- Cu1 La4 O7 (space group C2/m, No. 12), +0.8% strain applied along the [100] axis: MACE-MPA-0 (machine-learned potential) atomic volume 15 Å³ per atom
- MgNa2SnTe4 (space group I-4): PBEsol (remark: doubtful) c-axis lattice parameter 10.44 angstrom